r2SCAN-D4//ωB97X-D3(BJ) run on gas-phase reaction Rh(hfac)(CO)2 + AlH(CH3)2 → RhH(CO)2 + Al(hfac)(CH3)2, hfac: hexafluoroacetylacetonate (remark: not checked against measurements) finished: reaction enthalpy at 298 K = -81.9 kJ/mol
ωB97M-V//ωB97X-D3(BJ) run on gas-phase protolysis WH2Cp2 + PH3 → WH2(PH2)Cp + CpH (remark: this method missed its lab check on transition metals' reaction enthalpies) finished: reaction enthalpy at 298 K = 236.9 kJ/mol, Gibbs energy of reaction at 100 °C and 1 bar = 218.2 kJ/mol, Gibbs energy of reaction at 200 °C and 1 bar = 213.0 kJ/mol, Gibbs energy of reaction at 300 °C and 1 bar = 207.9 kJ/mol, Gibbs energy of reaction at 400 °C and 1 bar = 202.6 kJ/mol
PBE0-D3(BJ)//ωB97X-D3(BJ) run on vapor-phase conversion of Co(CH2CHCH2)(CO)3 to Co(CH3N(CH3)NH)(CO)3 by protonolysis with (CH3)2NNH2 (byproduct CH3CHCH2) (remark: the same calculation in ωB97M-V missed its lab check on transition metals' reaction enthalpies) finished: reaction enthalpy at 298 K = 24.0 kJ/mol
ωB97M-V//ωB97X-D3(BJ) run on the gas-phase addition MoO2Cl2 + HF → MoO(OH)Cl2F (remark: not checked against measurements) finished: reaction enthalpy at 298 K = -11.8 kJ/mol, Gibbs energy of reaction at 100 °C and 1 bar = 38.8 kJ/mol, Gibbs energy of reaction at 200 °C and 1 bar = 52.7 kJ/mol, Gibbs energy of reaction at 300 °C and 1 bar = 66.5 kJ/mol, Gibbs energy of reaction at 400 °C and 1 bar = 80.2 kJ/mol
PW6B95-D3(BJ)//ωB97X-D3(BJ) run on gas-phase ligand-exchange reaction WH2F4 + AlH3 → WH3F3 + AlH2F (remark: not checked against measurements) finished: reaction enthalpy at 298 K = -99.6 kJ/mol
PW6B95-D3(BJ)//ωB97X-D3(BJ) run on gas-phase proton-transfer reaction SiBr4 + CH3CH2OH → SiBr3OCH2CH3 + HBr finished: reaction enthalpy at 298 K = -33.9 kJ/mol
r2SCAN-D4//ωB97X-D3(BJ) run on gas-phase abstraction from Al(CH3)2Cl by atomic fluorine to form Al(CH2)(CH3)Cl and HF finished: reaction enthalpy at 298 K = -158.4 kJ/mol
CCSD(T)//ωB97X-D3(BJ) run on the gas-phase protolysis SiClI3 + HI → SiI4 + HCl finished: reaction enthalpy at 298 K = 9.1 kJ/mol
ωB97M-V//ωB97X-D3(BJ) run on gas-phase ligand exchange ScCp2Cl + GeH4 → ScHCp2 + GeH3Cl (remark: not checked against measurements) finished: reaction enthalpy at 298 K = 147.6 kJ/mol, Gibbs energy of reaction at 100 °C and 1 bar = 142.8 kJ/mol, Gibbs energy of reaction at 200 °C and 1 bar = 141.2 kJ/mol, Gibbs energy of reaction at 300 °C and 1 bar = 139.6 kJ/mol, Gibbs energy of reaction at 400 °C and 1 bar = 137.9 kJ/mol
PBE0-D3(BJ)//ωB97X-D3(BJ) run on gas-phase protolysis TiCpCl3 + HBr → TiCpBrCl2 + HCl (remark: the same calculation in ωB97M-V missed its lab check on transition metals' reaction enthalpies) finished: reaction enthalpy at 298 K = -3.2 kJ/mol
PW6B95-D3(BJ)//ωB97X-D3(BJ) run on gas-phase silylation Rh(Me-amd)(CO)2 + SiH4 → Rh(SiH3)(CO)2 + HMe-amd, HMe-amd: N,N'-dimethylacetamidine, Me-amd: N,N'-dimethylacetamidinate (remark: not checked against measurements) finished: reaction enthalpy at 298 K = 66.6 kJ/mol
r2SCAN-D4//ωB97X-D3(BJ) run on the gas-phase oxidative addition Ir(Me-amd)(CO) + CH4 → IrH(Me-amd)(CH3)(CO), Me-amd: N,N'-dimethylacetamidinate (remark: the same calculation in ωB97M-V missed its lab check on transition metals' reaction enthalpies) finished: reaction enthalpy at 298 K = -104.3 kJ/mol
PBE0-D3(BJ)//ωB97X-D3(BJ) run on gas-phase ligand-exchange reaction SiF4 + GeH4 → SiHF3 + GeH3F (remark: not checked against measurements) finished: reaction enthalpy at 298 K = 88.8 kJ/mol
PW6B95-D3(BJ)//ωB97X-D3(BJ) run on gas-phase reaction of RhH(CO)3 with H2S giving the oxidative-addition product RhH2(SH)(CO)3 (remark: the same calculation in ωB97M-V missed its lab check on transition metals' reaction enthalpies; the path may end in a higher isomer of the product) finished: reaction enthalpy at 298 K = 1.5 kJ/mol
r2SCAN-D4//ωB97X-D3(BJ) run on the gas-phase protolysis WBr5 + PH3 → W(PH2)Br4 + HBr (remark: the same calculation in ωB97M-V missed its lab check on transition metals' reaction enthalpies; strong spin-orbit coupling is left out) finished: reaction enthalpy at 298 K = 32.1 kJ/mol
ωB97M-V//ωB97X-D3(BJ) run on gas-phase ligand exchange PtH(MeCp)(CH3)2 + SiH4 → PtH2(MeCp)(CH3) + SiH3CH3 (remark: not checked against measurements) finished: reaction enthalpy at 298 K = -63.4 kJ/mol, Gibbs energy of reaction at 100 °C and 1 bar = -66.9 kJ/mol, Gibbs energy of reaction at 200 °C and 1 bar = -68.2 kJ/mol, Gibbs energy of reaction at 300 °C and 1 bar = -69.5 kJ/mol, Gibbs energy of reaction at 400 °C and 1 bar = -70.9 kJ/mol